{"formula": "non-crystalline InGaZnO4 formed by cooling at 3 kelvin per picosecond", "case": "In atom (bonded to 5 O; 3.83 Å from the defect) at interstitial H (charge -1; as H on metal; nearest metals In at 1.7 Å, Zn at 2.5 Å, Ga at 2.7 Å, Ga at 2.7 Å and Ga at 3.6 Å)", "xc": "HSE06 on r²SCAN geometries", "remark": "such values missed their lab check, which had only other elements; a learned potential made the glass; usually not the lowest form at this charge; includes a lasting rearrangement of the glass", "indium-115 quadrupolar coupling C_Q [MHz]": 378}
{"formula": "isolated neutral I–Xe atom pair", "case": "spin treatment: unrestricted, state: lowest found", "xc": "scalar-relativistic r²SCAN", "net number of unpaired spins at a separation of 0.35 Å": 1, "net number of unpaired spins at a separation of 0.4 Å": 1, "net number of unpaired spins at a separation of 0.45 Å": 1, "net number of unpaired spins at a separation of 0.5 Å": 1, "net number of unpaired spins at a separation of 0.7 Å": 1, "net number of unpaired spins at a separation of 0.8 Å": 5}
{"formula": "O_i in a-In-Ga-Zn-O (In:Ga:Zn = 1:2:1)", "case": "site of a peroxide dumbbell at defect charge 0, one O lying 1.89 Å from Ga and 2.09 Å from Zn, its partner 2.03 Å from Zn and 2.16 Å from In", "xc": "HISS", "remark": "a learned potential made the glass; not checked against measurements, and a related check on crystals missed; a single hole may be bound too weakly; one site in one model; a lower form of another sort isn't counted", "(0/-) charge transition level below the CBM [eV]": 0.53, "(-/2-) charge transition level below the CBM [eV]": 2.46, "(0/-) charge transition level above the VBM [eV]": 3.27, "(-/2-) charge transition level above the VBM [eV]": 1.34}
{"formula": "antipolar orthorhombic (Pbca) HfO2 co-doped with 12.5 cat.% Gd and 12.5 cat.% Nb", "case": "zero external stress, random alloy modelled by one Hf24Gd4Nb4O64 SQS", "xc": "DFT-PBEsol", "remark": "not checked against measurements", "relative energy (polar Pca2_1 phase = 0) [meV per formula unit]": -10.6}
{"formula": "product complex of the gas-phase ligand exchange MoO2(acac)2 + AlH3 → MoH(O)2(acac) + AlH2(acac)", "case": "singlet; acac: acetylacetonate", "xc": "PW6B95-D3(BJ)//ωB97X-D3(BJ) (ωB97X-V for some structures)", "remark": "not checked against measurements", "H − H(separated reactants) at 298 K [kJ mol⁻¹]": -220.6}
{"formula": "single substitutional Ta impurity in the surface plane of Ir(111)", "xc": "RPBE on rescaled rev-vdW-DF2 geometries", "remark": "the same calculation in rev-vdW-DF2 missed its lab check on pure metals", "Ta-for-Ir substitution energy vs. solid tantalum and iridium [eV]": -1.88, "energy change on moving the impurity to this site from an equivalent site 4.4 Å below the surface [eV]": 0.32}
{"formula": "free-standing (001) slab of polar orthorhombic (Pca21) ZrO2 with 6 cation layers", "case": "polar axis [001], coverage of 1 H2O per 27 Å² on each face, with 1 H⁺ per 27 Å² shifted from the positive face to the negative face", "xc": "HSE06 on r²SCAN+rVV10 geometries", "remark": "not checked against measurements", "γ_surf (mean of both faces, relative to the crystal and free H2O at 0 K) [J/m2]": 0.68, "energy with respect to the bulk monoclinic (P21/c) phase and isolated H2O at 0 K [meV per cation]": 251.2, "energy of the parent bulk crystal relative to the bulk monoclinic (P21/c) phase [meV per cation]": 62.7}
{"formula": "amorphous In-Ga-Zn oxide (In:Ga:Zn = 3:1:2)", "case": "O atom (bonded to 3 In and 1 Zn; 3.86 Å from the defect) at interstitial H (charge -1; as a hydroxyl; nearest metals Zn at 2.2 Å, In at 2.4 Å, In at 2.6 Å, In at 2.7 Å and Ga at 3.0 Å)", "xc": "DFT-r2SCAN", "remark": "such values missed their lab check; a learned potential made the glass; metals trap two of the electrons, and in HSE06 such forms are almost never as stable as charge +1", "¹⁷O quadrupolar coupling constant C_Q [MHz]": 3.38, "electric field gradient asymmetry parameter": 0.81}